Calculated properties

Mg3Zr2 (R-3m, #166), +1% (0001) biaxial strain by DFT-PBEsol -> lowest optical-branch frequency at the BZ center (negative for an imaginary mode) 64.65 cm-1
LiZrSe2 (P-3m1) by DFT-r2SCAN -> lowest optical-branch frequency at the BZ center (negative for an imaginary mode) 143.7 cm-1
YCuSi (P4/nmm) by DFT-HSE06 -> lowest optical-branch frequency at the BZ center (negative for an imaginary mode) 123.9 cm-1
SiSSe (C2/m), -1.5% biaxial strain in the (001) plane by HSE06+D3 -> lowest optical-branch frequency at the BZ center (negative for an imaginary mode) 49.63 cm-1